r2SCAN+rVV10 predicts that As3Se4 (C2/m) (remark: elastically unstable) has a mass per unit volume of 5.54 g/cc.

r²SCAN predicts that Ba2Sr3Zn7 (P-62m) has a mass per unit volume of 4.52 g/cc.

Measurements on Fe3Al (DO3, Fm-3m) find a density of 6720 kg/m³ (nominal Fe3Al, alloy listed with about 2.5 wt% Cr and 1 wt% Nb). r²SCAN predicts that triiron aluminide (Fe3Al) (P63/mmc) has a mass per unit volume of 6.59 g/cc.

r²SCAN gives Sr2Au3Zn (Fmmm) a mass per unit volume of 9.13 g/cc.

r2SCAN+rVV10 gives TlBr2F (C2/m) (remark: elastically unstable) a mass per unit volume of 5.43 g/cc.

r2SCAN+rVV10 predicts that AsPSe3 (Ima2) has a mass per unit volume of 2.95 g/cc.

r²SCAN gives La2ZnZrO6 (R-3) a mass per unit volume of 6.62 g/cc.

r2SCAN+rVV10 predicts that SrP2S6 (C2/c) (remark: elastically unstable) has a mass per unit volume of 2.58 g/cc.

r2SCAN+U+rVV10 gives Cr(SO4)2 (C2/m) a mass per unit volume of 2.99 g/cc.

r²SCAN predicts that TiPd2Zn3 (P4mm) (remark: elastically unstable) has a mass per unit volume of 8.71 g/cc.

r²SCAN predicts that Sr2Ag3Al4Si (P-4m2) has a mass per unit volume of 4.91 g/cc.

r²SCAN gives La3Pt4P4 (Immm) a mass per unit volume of 10.1 g/cc.

r²SCAN predicts that LaRh2GaSn (P4/nmm) has a mass per unit volume of 8.68 g/cc.

r2SCAN+rVV10 gives C12H9N2O5PV (P21/m) a mass per unit volume of 1.94 g/cc.

r2SCAN+U predicts that YCu4Co3O12 (Im-3) has a mass per unit volume of 6.22 g/cc.

r²SCAN gives rock salt-derived Mg2NbN3 (C2/m) a mass per unit volume of 4.88 g/cc.